DFT results

Task: estimate the SCAN+rVV10 result for 1T-VS₂ ((101̄0)-plane biaxial strain: -0.5%).
Answer: density of states within about 0.2 eV of the Fermi energy 0.714 states/eV per atom and average Fermi velocity 3.194 10⁵ m/s

Task: estimate the PBEsol result for TiKSe₂ (space group C2/c, No. 15).
Answer: magnetic moment 0.2 μ_B/atom